Task: estimate the r²SCAN with spin–orbit coupling result for Ti3O3N2 (space group Cmcm).
Answer: relaxation-time-normalized electrical conductivity of the undoped crystal at 900 K 6.1e-05 ×10¹⁸ per Ω m s

Q: What does r²SCAN with spin–orbit coupling give for DyRh3Si2 (dysprosium rhodium silicide) (space group P6/mmm) (remark: The undoped crystal's own electrons and holes change the coefficient by 10 μV/K or more up to 10²¹ per cm³ at 300 K, up to 10²¹ at 600 K and up to 10²¹ at 900 K, and the second set's often at heavier doping and lower temperature too. Those values, of which some even have their sign reversed, hang on the overlap, and on giving electrons and holes the same relaxation time)?
A: The relaxation-time-normalized electrical conductivity of the undoped crystal at 300 K is 530 ×10¹⁸ per Ω m s, the relaxation-time-normalized electrical conductivity of the undoped crystal at 600 K is 540 ×10¹⁸ per Ω m s and the relaxation-time-normalized electrical conductivity of the undoped crystal at 900 K is 550 ×10¹⁸ per Ω m s.

Q: What does HSE06 with spin–orbit coupling give for In2GaAlTe4 (indium gallium aluminum telluride) (space group C2)?
A: The relaxation-time-normalized electrical conductivity of the undoped crystal at 600 K is 0.017 ×10¹⁸ per Ω m s and the relaxation-time-normalized electrical conductivity of the undoped crystal at 900 K is 0.31 ×10¹⁸ per Ω m s.

Task: estimate the r²SCAN with spin–orbit coupling result for diindium sulfide (space group P31m) (remark: The undoped crystal's own electrons and holes change the coefficient by 10 μV/K or more up to 10²⁰ per cm³ at 300 K, up to 10²⁰ at 600 K and up to 10²¹ at 900 K, and the second set's often at heavier doping and lower temperature too. Those values hang on the overlap, and on giving electrons and holes the same relaxation time. r2SCAN can close a real gap. HSE06 gives these bands no gap).
Answer: relaxation-time-normalized electrical conductivity of the undoped crystal at 300 K 35 ×10¹⁸ per Ω m s, relaxation-time-normalized electrical conductivity of the undoped crystal at 600 K 41 ×10¹⁸ per Ω m s and relaxation-time-normalized electrical conductivity of the undoped crystal at 900 K 52 ×10¹⁸ per Ω m s